Crystal; Case; Theory; Remark; log10 of net reaction events per site per second at 150 °C, disregarding competing reactions; log10 of net reaction events per site per second at 250 °C, disregarding competing reactions; log10 of net reaction events per site per second at 350 °C, disregarding competing reactions
amorphous Al2O3 with 7.2 OH per 100 Å² of surface; "reaction [C6H5N]H* + Hf(NMe2)4 → [C6H5N]Hf(NMe2)3* + HNMe2 (Hf(NMe2)4 = tetrakis(dimethylamido)hafnium) at a full inhibitor layer of aniline (bound by aniline + OH* → C6H6N* + H2O; 4.5 per nm²), 1.11 nm² surface unit cell, gas-phase pressure of 10 Pa"; transition-state theory on r2SCAN+rVV10; "not checked against measurements; from a constrained structure, not a true saddle; one patch of a glass that a learned potential made; the final products' energy is unknown; the slab has a lower form; with estimated vibrations"; -57.4; -47.5; -40.7
clean Ru(0001); "reaction [C6H15O3Si]* + Ru(tmm)(CO)3 → [C6H15O3Si]Ru(tmm)(CO)2* + CO (Ru(tmm)(CO)3 = tricarbonyl(trimethylenemethane)ruthenium) at a full inhibitor layer of trimethoxy(propyl)silane (bound by Si(nPr)(OMe)3 → SiC6H15O3* + ½ H2; 1.9 per nm²), 1.57 nm² surface unit cell, gas-phase pressure of 10 Pa"; transition-state theory on rev-vdW-DF2//r2SCAN+rVV10; "not checked against measurements; an unconfirmed saddle; the separated products may be too high; with estimated vibrations"; -18.8; -15.5; -13.1
amorphous HfO2 with 6.7 OH per 100 Å² of surface; "reaction O-[C3H7Cl2Si]* + Hf(NMe2)4 → O-Hf(NMe2)3* + [C3H7Cl2Si]NMe2* (Hf(NMe2)4 = tetrakis(dimethylamido)hafnium) at a full inhibitor layer of trichloro(propyl)silane (bound by Si(nPr)Cl3 + H* → SiC3H7Cl2* + HCl; 2.5 per nm²), less one molecule per cell,, 1.19 nm² surface unit cell, gas-phase pressure of 10 Pa"; transition-state theory on optB88-vdW//r2SCAN+rVV10; "not checked against measurements; a by-product's leaving isn't counted; a higher saddle may lie on the way; an unconfirmed saddle; one patch of a glass that a learned potential made; the product can fall back, so it assumes a further step that takes 1 s; with estimated vibrations"; -7.8; -10.3; -12.0
clean W(110); "reaction SiH3(NiPr2) → SiH2(NiPr2)* + H* (SiH3(NiPr2) = (diisopropylamino)silane) at a full inhibitor layer of butanethiol (bound by BuSH → C4H9* + S* + ½ H2; 2.7 per nm²), less one molecule per cell,, 1.48 nm² surface unit cell, gas-phase pressure of 10 Pa"; transition-state theory on optB88-vdW//r2SCAN+rVV10; "not checked against measurements; assumes that the H is carried off; from a constrained structure, not a true saddle; with estimated vibrations"; 4.3; 4.3; 4.3
amorphous SiO2 with 4.1 OH per 100 Å² of surface; "reaction O-H* + Ru(EtCp)2 → O-Ru(EtCp)* + EtCpH (Ru(EtCp)2 = bis(ethylcyclopentadienyl)ruthenium) at a full inhibitor layer of hexamethyldisilazane (bound by SiMe3(NHSiMe3) + H* → SiC3H9* + SiC3H11N; 2.8 per nm²), less one molecule per cell,, 1.45 nm² surface unit cell, gas-phase pressure of 10 Pa"; transition-state theory on rev-vdW-DF2//r2SCAN+rVV10; "not checked against measurements; one patch of a glass that a learned potential made; the slab has a lower form; with estimated vibrations"; -23.8; -19.9; -17.2
amorphous Si3N4 with 4.3 NH2 and 4.3 NH per 100 Å² of surface; "reaction [C5H7O2]* + Hf(NMe2)4 → NMe2* + [C5H7O2]Hf(NMe2)3 (Hf(NMe2)4 = tetrakis(dimethylamido)hafnium) at a full inhibitor layer of acetylacetone (enol) (bound by Hacac + NH2* → C5H7O2* + NH3; 3.4 per nm²), less one molecule per cell,, 1.16 nm² surface unit cell, gas-phase pressure of 10 Pa"; transition-state theory on HSE06-D3(BJ)//r2SCAN+rVV10; "not checked against measurements; from a constrained structure, not a true saddle; its edge-sharing tetrahedra may be unusually reactive; one patch of a glass that a learned potential made; the final products' energy is unknown; the slab has a lower form; with estimated vibrations"; -45.8; -38.4; -33.3
clean Cu(111); "reaction [C2H5O]* + Hf(NMe2)4 → NMe2* + [C2H5O]Hf(NMe2)3 (Hf(NMe2)4 = tetrakis(dimethylamido)hafnium) at a full inhibitor layer of ethanol (bound by EtOH → C2H5O* + ½ H2; 4.7 per nm²), 1.48 nm² surface unit cell, gas-phase pressure of 10 Pa"; transition-state theory on optB88-vdW//r2SCAN+rVV10; "not checked against measurements; from a constrained structure, not a true saddle; the separated products may be too high; with estimated vibrations"; -3.5; -3.8; -4.1